First-principles data

| crystal | symmetry | method | result |
|---|---|---|---|
| V<sub>3</sub>P<sub>4</sub>O<sub>16</sub> | P2<sub>1</sub>/c | r2SCAN+U | P–O nearest-neighbor distance 1.51 Å; V–O nearest-neighbor distance 1.79 Å |
| NbTa<sub>2</sub>O<sub>7</sub>F | Cmmm | r2SCAN+SOC | VB spin splitting 0.00 meV; valence-band spin-splitting constant 0.00 eV Å; conduction-band spin splitting 0.00 meV; conduction-band spin-splitting constant α 0.00 eV Å |
| Al<sub>2</sub>Sr<sub>2</sub>SiO<sub>7</sub> | P2<sub>1</sub> | DFT (r2SCAN) | slope of E<sub>g</sub> versus pressure 40.9 meV/GPa; computed dE_g/d ln V -4.29 eV; computed hydrostatic deformation potential of the lowest direct gap (dE/d ln V) -3.97 eV; B 105 GPa |
| Ir3GaAl2 | P4/mmm | DFT (r2SCAN) | average volume of iridium atoms by Bader partitioning 21.1 Å³; average volume of gallium atoms by Bader partitioning 9.6 Å³; average volume of aluminum atoms by Bader partitioning 4.2 Å³ |
| Y-Zn-Ga compound Y<sub>5</sub>ZnGa<sub>2</sub> | I4/mcm | DFT (r2SCAN) | D(E<sub>F</sub>) 0.73 per eV per atom |
| ZnCr2F12 | P-1 | r2SCAN+U+rVV10 | effective electron mass at 13° to the [111] direction 8.5 m₀; electron effective mass at 20° from the b axis 11 m₀; effective electron mass at 21° to the [1−1−1] direction 20 m₀ |
| AlK2RbAs2 | #72 | r2SCAN+rVV10 | electric field gradient (EFG) V<sub>zz</sub> at rubidium nuclei -10.8 ×10²¹ V/m²; asymmetry parameter of the electric field gradient at Rb 0.02; unsigned quadrupole coupling constant (QCC) of Rb 34.8 MHz; highest ν<sub>NQR</sub>(Rb) 17.4 MHz; electric field gradient (EFG) V<sub>zz</sub> at potassium nuclei -3.05 ×10²¹ V/m²; asymmetry parameter of the electric field gradient at K 0.65 |
| lanthanum gold nitride La<sub>6</sub>Au<sub>2</sub>N | P2<sub>1</sub>/c | DFT (r2SCAN) | saturation magnetization 0.028 T; spin polarization at the Fermi level 3 % |
| rubidium barium manganese sulfide RbBaMnS<sub>4</sub> | P2<sub>1</sub>/m | r2SCAN+rVV10 | formation enthalpy -1.35 eV per atom |
| CsNaTiBr6 | P312 | r2SCAN+rVV10 | energy separation ΔE to the next valence band 0.00 eV |
| hafnium titanium nitride HfTiN | Pmn2<sub>1</sub> | hybrid DFT (HSE06) | computed E<sub>g</sub> 0.00 eV |
| Ba6Sb3O | Cmc21 | r2SCAN+rVV10 | oxygen 2p occupation number per atom 5.3; E<sub>F</sub>-referenced center of mass of the occupied O 2p partial DOS -4.03 eV |
| manganese telluride Mn<sub>2</sub>Te<sub>3</sub> | P6<sub>3</sub>/mcm | DFT (r2SCAN) | spectral extent of optical hyperbolicity 0.00 eV; mean imaginary part of the interband dielectric function from 800 to 2500 nm 34 |
| NaTlS2O7 | P-1 | hybrid DFT (HSE06) | computed minimum direct band gap 6.40 eV; computed E<sub>gap</sub> with SO coupling 6.03 eV; computed SOC-corrected minimum direct gap 6.11 eV |
| Na-Au-Ga compound NaAuGa<sub>3</sub> | I4mm | DFT (r2SCAN) | spectral extent of optical hyperbolicity 0.00 eV; mean imaginary part of the interband dielectric function from 800 to 2500 nm 27 |
| Rb2HgPaCl6 | R3 | r2SCAN+rVV10 | ab-plane effective electron mass 36 m₀; electron mass parallel to the c-axis 25 m₀ |